Simulation summary

* oxygen at an interstitial site near the junction of orthorhombic-phase HfO2(100) and amorphous SiO2, 1.3 Å into the amorphous SiO2 from interface 1, bonded to 1 O + 1 Si at charge 0, bonded to 1 Hf + 1 Si at charge -2: hybrid DFT (HSE06) (remark: one site in one model; shallow levels aren't counted) favoured charge state with the Fermi level at the valence band edge of orthorhombic HfO2 0.00 e, most stable charge state for EF at the conduction band minimum of orthorhombic HfO2 -2 e